Computed values

When NaCl-type CaTe is calculated with DFT-r2SCAN, the GH is 26.43 GPa, the polycrystalline Young's modulus (Hill) is 65.04 GPa, the elastic stiffness c11 is 90.98 GPa, the elastic stiffness c12 is 14.84 GPa, the elastic stiffness c44 is 20.63 GPa and the Poisson's ratio (Voigt–Reuss–Hill average) is 0.231.
We ran DFT (LDA) on the Sn_Ge defect (site 2 of 2) in Ag4CdGe2S7 in Cc (1 in 4) and found that its theoretical widest DOS gap near the Fermi level EF is 0.433 eV and its theoretical HOMO-LUMO gap is 0.433 eV.
We ran PBEsol+SOC on Ba3Er2O5Cl2 in I4/mmm (remark: doubtful) and found that its largest local spin magnetic moment μ_spin is 2.724 μB and its maximum absolute m_orb over all atomic sites is 3.268 μB.
When ordered In0.6Al0.1Ga0.3P0.4As0.6 in Pm is calculated with SCAN (remark: doubtful: it includes the strain energy of another functional's geometry), the mixing enthalpy with respect to R3m In3Ga2P2As3 and R3m In3Al2P2As3 is -2.865 meV per atom.
When an ultrathin sheet of HfPt4S4Se6 in Cm (1 layer) is calculated with HSE06+D3(BJ), the ionization potential (IP) is 5.81 eV.
When the Al_In defect (site 1 of 2) in monoclinic InVO4 in C2/m (1 in 4) is calculated with PBEsol+U, the theoretical widest DOS gap near the Fermi level EF is 3.031 eV and the theoretical HOMO-LUMO gap is 3.031 eV.
We ran HISS+SOC on Sb substituting for P in In4NPAs2 in Pm (1 in 4) and found that its theoretical HOMO-LUMO gap is 0.143 eV.
We ran DFT (LDA) on the Au_Ge defect in pyrite-type GeN2 (1 in 8) (remark: doubtful: it includes the strain energy of another functional's geometry) and found that its energy of substitution is 3.96 eV.
When Lu2VBiO8 in I-4 is calculated with DFT-PBEsol, the highest Gamma-point phonon wavenumber of the calculated cell is 772.7 cm⁻¹.
When the Ge_Ti defect in tistarite (Ti2O3) (1 in 16) is calculated with DFT (LDA) (remark: doubtful: it includes the strain energy of another functional's geometry), the energy of substitution is 4.92 eV.
We ran DFT-PBEsol on Pb substituting for Sb in YZrSb in I4/mmm (1 in 10) and found that its average DOS within approximately ±0.4 eV of the Fermi level is 0.918 states/eV per atom.
When the C_N defect (6-fold site) in Mg3MnN3 in Cmcm (1 in 12) is calculated with DFT (LDA) (remark: doubtful: it includes the strain energy of another functional's geometry), the energy of substitution is 3.37 eV.
When PbSe2(110) in Pa-3 (10.1 Å film) is calculated with TM, the electron affinity (EA) is 3.28 eV.
When Mg8Au3Sn2(110) in Cmmm (7.6 Å film) is calculated with DFT-HSE06, the average DOS within approximately ±0.2 eV of the Fermi level is 0.409 states/eV per atom.
We ran DFT-r2SCAN on spinel CdAl2O4 in Fd-3m and found that its atomic volume is 10.5 Å^3/atom.
When Ta6NbCo6(10-11) in R-3m (12.6 Å film) is calculated with DFT-PBEsol, the surface energy is 3.28 J m-2.
We ran DFT-HSE06 on the (11-20) surface of PrAlH6 in R-3m (6.3 Å film) and found that its electron affinity (EA) is 2.83 eV.
We ran DFT-r2SCAN on ordered In0.25Al0.75P(010) in Cm (3.9 Å film) and found that its surface energy is 0.71 J m-2.
Measurements on PbO (Pbcm) find a formation enthalpy of -52.07 kcal/mol (yellow, I). We ran rSCAN on β-PbO in Pbcm (remark: doubtful: it includes the strain energy of another functional's geometry) and found that its heat of formation is -1.25 eV/atom.
When Ru6Pt(11-20) in R-3m (5.4 Å film) is calculated with r2SCAN+SOC, the average DOS within approximately ±0.2 eV of the Fermi level is 1.260 states/eV per atom.
We ran PBEsol+DMFT on Hf3TiIn in Cmcm and found that its largest paramagnetic-state d-shell local moment at long times is 0.139 μB and its largest instantaneous d-shell moment m_inst is 1.633 μB.
We ran DFT-HSE06 on CsKSiH6(110) in F-43m (8.6 Å film) and found that its surface energy is 0.16 J m-2.
When the (11-20) surface of CoPd in P-6m2 (5.3 Å film) is calculated with DFT-r2SCAN, the surface energy is 1.85 J m-2.
When a sheet of ScBi2SbSe6 in Cm (2 layers) is calculated with rVV10, the cleavage energy is 0.41 J m-2.
When a neutral Au-on-Bi antisite in Au2Ag2SnBi in I4mm (30-atom cell) is calculated with HSE03, the average DOS within approximately ±0.4 eV of the Fermi level is 0.317 states/eV per atom.
We ran DFT-HSE06 on Au substituting for Ir (4-fold site) in Mg2Ir5GaB2 in P4/mbm (1 in 20) (remark: doubtful) and found that its average DOS within approximately ±0.4 eV of the Fermi level is 0.184 states/eV per atom.
We ran DFT-r2SCAN on ordered Si1.5Ge0.5C in Cm and found that its atomic volume is 13.7 Å^3/atom.
When SrPbBaBN3 in I4/mmm is calculated with DFT-r2SCAN, the effective mass of electrons is 0.30 m0.
We ran DFT (LDA) on LaNi4Si2(101) in I4/mcm (12.8 Å film) (remark: doubtful: it includes the strain energy of another functional's geometry) and found that its surface energy is 1.91 J m-2.
We ran DFT-PBEsol on Ag4Sn(101) in I4/m (3.5 Å film) and found that its surface energy is 1.04 J m-2.
We ran TM on the neutral Sn_i defect in Pb5Sn3SSe7 in Pm (32-atom cell, from the pure elements) (remark: doubtful: it includes the strain energy of another functional's geometry) and found that its E_f is 1.73 eV.
When the In_Zn defect (6-fold site) in ScZn2 in P63/mmc (1 in 24) is calculated with SG4, the average DOS within approximately ±0.4 eV of the Fermi level is 0.839 states/eV per atom.